HSE06 hybrid DFT predicts that orthorhombic CaF7Ta [Pmmn, #59] has a net magnetization of 0.00 Bohr magnetons per atom.
r2SCAN meta-GGA predicts that tetragonal HRbTe2V2 [P4/mmm, #123] has a net magnetization of 0.00 Bohr magnetons per atom.
r2SCAN+rVV10 predicts that LaMg3As3 [R3m] has a net magnetization of 0.00 Bohr magnetons per atom.
r2SCAN meta-GGA gives tetragonal BiGdHfO2 [I4mm, #107] a net magnetization of 0.00 Bohr magnetons per atom.
r2SCAN+rVV10 gives monoclinic InS4SnTl [P2/m, #10] a net magnetization of 0.00 Bohr magnetons per atom.
r2SCAN meta-GGA predicts that hexagonal B2Co3Hf [P6/mmm, #191] has a net magnetization of 0.00 Bohr magnetons per atom.
r2SCAN+U gives Co4F13 [Immm] a net magnetization of 0.06 Bohr magnetons per atom.
r2SCAN meta-GGA predicts that Ca3FeIrO6 [R-3c] has a net magnetization of 0.00 Bohr magnetons per atom.